Simulation summary

With a mean-field microkinetic model on RPBE//rev-vdW-DF2 (worse than guessing on published processes), we obtain for thermal ALD of Mo on Mo(321) from MoF6, then HCOOH (doses: 10 Pa for 2 s then 100 Pa for 10 s, with 5 s purges) (remark: this model missed its lab check; every site acts as a step edge in the model; no growth of Mo, with solid MoF3 favoured; that may be false, as this functional puts deposition too far uphill) a net Mo growth per cycle (100 °C) of 0.00 atoms/nm² and a net Mo growth per cycle (200 °C) of 0.00 atoms/nm².